Computed values

## Cu4TiS4 (I-42m), neutral Ti vacancy defect, Ti-rich limit
r²SCAN results
unrelaxed formation energy: 5.51 eV
change of net moment: 2 μB

## Ta4C3N (Pm-3m), neutral C vacancy, C-rich
r²SCAN results
unrelaxed formation energy: 0.49 eV
change of net moment: 0.0 μB

## FeCoAl12 (Amm2), neutral Fe vacancy, Fe-rich
r²SCAN results
unrelaxed formation energy: 2.30 eV
change of net moment: 0.0 μB

## Sr-åkermanite (Sr2MgSi2O7) (P-421m), neutral O vacancy, site 2c at 0 0.5 0.84, O-rich
r²SCAN results
unrelaxed formation energy: 6.70 eV
change of net moment: 0.0 μB

## MgNi6Ga5 (Cmmm), neutral Mg vacancy defect, Mg-rich limit
r²SCAN results
remark: ends as Ni on Mg's site beside a vacancy of Ni
unrelaxed formation energy: 1.77 eV
change of net moment: 0.0 μB

## Sc2ZrN2 (Immm), neutral N vacancy defect, N-rich limit
r²SCAN results
unrelaxed formation energy: 4.90 eV
change of net moment: 0.0 μB

## YMg2 Laves phase, neutral Y vacancy defect, Y-rich limit
r²SCAN results
unrelaxed formation energy: 2.07 eV

## kappa-phase Zr9Mo4Fe, neutral Fe vacancy defect, Fe-rich limit
r²SCAN results
unrelaxed formation energy: 0.40 eV
change of net moment: -1.8 μB

## S8O (Pca21), neutral O vacancy, O-rich
r2SCAN+rVV10 results
unrelaxed formation energy: 1.90 eV
change of net moment: 0.0 μB

## BaLa2MnS5 (I4/mcm), neutral La vacancy defect, La-rich limit
r²SCAN results
unrelaxed formation energy: 9.01 eV

## Ta9VO25 (I-4), neutral Ta vacancy defect, 8g position, fractional coordinates 0.12, 0.68, 1.0, Ta-rich chemical potential
r²SCAN results
unrelaxed formation energy: 20.01 eV
change of net moment: 1 μB

## L21 ScPd2Ga, neutral Ga vacancy defect, Ga-rich limit
r²SCAN results
remark: ends as Pd on Ga's site beside a vacancy of Pd
unrelaxed formation energy: 2.49 eV
change of net moment: 0.0 μB